RPBE//rev-vdW-DF2 gives an adlayer of tmm on Ru(10-11) (0.93 nm² cell, tmm: trimethylenemethane) a mean energy of formation per adsorbate from CH4(g) and H2(g) at 1.1 per nm² of 3.81 eV, a mean energy of formation per adsorbate from CH4(g) and H2(g) at 2.2 per nm² of 4.09 eV, a mean energy of formation per adsorbate from CH4(g) and H2(g) at 3.2 per nm² of 4.22 eV and a mean energy of formation per adsorbate from CH4(g) and H2(g) at 4.3 per nm² of 4.78 eV. PBE0-D3(BJ)//ωB97X-D3(BJ) gives gaseous TiCp⁺ (triplet, cation of: (cyclopentadienyl)titanium) (remark: the singlet is spin-contaminated, so the true gap is probably about twice this) an Eel(S = 0) − Eel(S = 1) of 0.39 eV. HSE06 on r2SCAN geometries predicts that tetragonal zirconium(IV) oxide (P42/nmc, tetragonal) (tetragonal structure, in tension along [001], other stresses relaxed) (remark: the same calculation in r2SCAN missed its lab check; in r2SCAN an instability sets in before the peak) has a theoretical tensile strength (estimated at the strain of the r2SCAN stress peak) of 16.9 GPa. DFT (PBEsol) gives Mo3Al2C (P4132) (r2SCAN structure) a ρ₀λ figure of merit in the constant-mean-free-path approximation of 23.5 ×10⁻¹⁶ Ω m². r2SCAN ΔSCF on HSE06 geometries gives an O atom (bonded to 1 H at 1.00 Å and 2 Si at 1.75 to 1.78 Å; bonded to the added H; 0.9 Å into the amorphous SiO2 from the interface at the Si face (0001) of 4H-SiC) at a regular C-C bond with added H (charge +1; 0.2 Å into the 4H-SiC from the interface at the Si face (0001) of 4H-SiC) in a stack of SiO2/4H-SiC (polar faces, model 4) (remark: atoms' shifts narrowly missed their lab check; one small model of the interface; the passivant doesn't stay bonded at the defect) an O 1s CLS vs. the same atom with the defect absent of 3.15 eV. ωB97M-V/SMD//B3LYP-D4 predicts that Ge-Si bond oxidation in an aqueous medium with H2O2 as the oxidizing agent (SiGe represented by a Ge(SiH3)(OH)2-SiH3 cluster) (6 more waters included explicitly, 1 mol dm⁻³ etchant, oxidation proceeds stepwise) (remark: this method missed its lab check) has a G(reactant complex) − G(separated reactants) at 25 °C of 16.3 kJ/mol, a ΔG_TS1 vs. isolated reactants (Si–O bond making plus 3 H transfers, T = 25 °C) of 82.3 kJ/mol, a G(INT1) − G(separated reactants) at 25 °C with the bond intact of 38.1 kJ/mol, a free energy of INT2 (bond broken, no replacement group bound) with respect to the isolated reactants at 25 °C of 26.7 kJ/mol, a Gibbs energy of the third transition state relative to the separated reactants (Ge-O forms, O-O breaks and 2 H transfers, 25 °C) of 75.8 kJ/mol and a ΔG of the product complex vs. separated reactants (25 °C) of -439.1 kJ/mol. r2SCAN-D4//ωB97X-D3(BJ) predicts that the gas-phase ion-pair formation e⁻ + GeMeCl → GeMe⁺ + Cl⁻ + e⁻ (remark: not checked against measurements) has a 0 K thermochemical threshold energy of 7.74 eV. HSE06-D3(BJ) on r2SCAN+rVV10 geometries gives one HCl molecule on free-standing nanoporous graphene (one C6 ring removed, 6 edge atoms each passivated by one H) (remark: r2SCAN+rVV10 missed its lab check on the few such cases measured; partly strain, at r2SCAN+rVV10's lattice constant) an energy at the top of the permeation barrier, measured from the gas-phase level of 2.45 eV and a diffusion barrier through the sheet, starting from the physisorption site of 2.68 eV. hybrid DFT (HSE06) predicts that C in an interstitial position in monoclinic hafnium(IV) oxide (spin magnetic moments of 0 and 1 μB in charge states 0 and -1, respectively, metastable in charge state -1) (remark: one charge is never the lowest (negative U)) has a mass-weighted lattice relaxation ΔQ between the 0 and -1 charge states of 4.30 amu^½ Å and a maximum displacement of any atom between the q = 0 and q = -1 geometries of 0.44 angstrom. LAK with a full core hole on r2SCAN geometries gives an O atom (of a hydroxyl; neighbours Ga at 1.98 Å (which has 5 O), In at 2.20 Å (6 O), Zn at 2.30 Å (5 O); H at 0.969 Å; 0.97 Å from the defect) at interstitial H (charge +1; as a hydroxyl; nearest metals Zn at 2.5 Å, Ga at 2.5 Å, In at 2.6 Å, Zn at 2.6 Å and In at 2.9 Å) in amorphous-phase InGaZnO4 (spectral broadening 1 eV, measured ZnO peak used as the energy calibration standard) (remark: not checked against measurements; a learned potential made the glass; includes a lasting rearrangement of the glass) a σ_peak (O K-edge absorption, 1st of 2 peaks) of 1.18 Mb and a σ_abs at O K-edge peak 2 of 2 of 0.89 Mb. RPBE//r2SCAN+rVV10 predicts that the etch step (*Ge)2(*GeCl)GeCl + Br2(g) → (*Ge)2GeBrCl + *GeBrCl (Br2 breaking the Ge-Ge dimer bond) on Ge(100)-(2×1), with one Cl on each dimer atom (1.28 nm² cell) (remark: r2SCAN+rVV10 missed its lab check on barriers; a lower path may exist) has an activation barrier relative to the adsorbed reactants of 0.87 eV, a transition state energy ETS referenced to the free reactants of 1.00 eV, an Ea,rev of 0.49 eV and a ΔE‡_overall (maximum of Ej − Ei with state j after state i) of 1.28 eV. a collision-limit estimate on ωB97M-V//PBE0-D3(BJ) with Lindemann falloff predicts that the gas-phase reaction SiHF3 → SiF3 + H (remark: not checked against measurements) has a lg(k_upper / s⁻¹) at 300 °C, 100 Pa of N2 of -23.0. hybrid DFT (HSE06) predicts that the P21/c monoclinic phase of ZrO2 with Ga dopants on 12.5% of cation sites and Ta co-dopants on 12.5% (relaxed lattice parameters and positions (zero stress), one Zr24Ga4Ta4O64 SQS, no configurational averaging) (remark: not checked against measurements) has a computed E_gap (counting any defect levels) of 5.00 eV. ωB97M-V//ωB97X-D3(BJ) predicts that the gas-phase dissociation BH2(OtBu) → BH(OtBu) + H (remark: not checked against measurements) has a bond dissociation energy at 0 K of 4.43 eV. PBEsol (partly with r2SCAN force constants) + T-matrix and Boltzmann transport predicts that C incorporated on the As sublattice in zinc blende aluminium arsenide (F-43m, cubic) (1×10²⁰ cm⁻³ of defects in the -1 charge state, neglecting phonon-carrier scattering) (remark: the same calculation in r2SCAN missed its lab check on dopants that give free carriers; the defect's scattering is probably a little low) has a κL (300 K, boundary MFP 20 nm) of 5.91 W/m·K, a κL (300 K, boundary MFP 100 nm) of 12.3 W/m·K and a κL (300 K, boundary MFP 1000 nm) of 24.5 W/m·K. r2SCAN+rVV10 predicts that monoclinic (P21/c) ZrO2 with Y on 6.25% of the cation sites, Ge on 3.12% of the cation sites and compensating vacancies on 1.56% of the O sites (stress-free, one quasi-random Zr29Y2GeO63 cell) (remark: not checked against measurements) has a shortest lattice parameter of the pseudocubic cell of 5.162 angstrom, an intermediate pseudocubic lattice parameter of 5.229 angstrom and a longest pseudocubic lattice parameter of 5.317 angstrom.